Calculated properties

According to PBEsol, the (11-20) surface of TiNbC2 in R-3m (6.2 Å film) has an electronic DOS in a window of about ±0.2 eV centered on the Fermi energy of 0.573 states/eV per atom.
At the LDA (VWN) level, a thin film exposing the (001) face of Co$_2$CuAl (film thickness ~8 Å, plane indexed on the ordered lattice, In replacing the outermost Al atoms) shows an electronic DOS in a window of about ±0.2 eV centered on the Fermi energy of 1.093 states/eV per atom, a spin polarization P close to the Fermi level of -51.94 % and a max. atomic spin moment m$_s$ of 1.403 μB.